Computed values

crystal & space group & method & plasma frequency [eV] & rms Fermi velocity [×10⁵ m/s] & resistivity times mean free path [×10⁻¹⁶ Ω m²] & lowest plasma frequency [eV] & highest plasma frequency [eV] & resistivity times mean free path along best axis [×10⁻¹⁶ Ω m²] \\
\hline
Ca$_{8}$GaGe$_{2}$ (calcium gallium germanide) & No. 12 & r2SCAN & 1.69 & 3.12 & 59.4 & 1.12 & 1.97 & 48.0 \\